hybrid DFT (HSE06) predicts that LaRb2CsF6 in C2/m, no. 12 has a mean atomic volume of 24.9 A^3/atom.